Simulation summary

Calculations on the initial uptake of WCl5 with no inhibitor on bare W(110) vs. amorphous Si₃N₄ (4.3 nm⁻² NH₂, 4.3 nm⁻² NH) (precursor supplied at 10 Pa) with transition-state theory on optB88-vdW//r2SCAN+rVV10 (no better than guessing on published processes) (remark: r2SCAN+rVV10 missed its lab check on sticking probabilities; first steps on ideal surfaces, not a film's selectivity; one patch of a glass that a learned potential made; the slab has a lower form; this approach missed its lab check on selectivity; uptake on W(110) may be too high) yield a log10(R_W(110)/R_Si₃N₄) for uptake at 250 °C of 0.0, a log10(R_W(110)/R_Si₃N₄) for uptake at 400 °C of 0.0 and a log10(R_W(110)/R_Si₃N₄) for uptake at 550 °C of 0.0.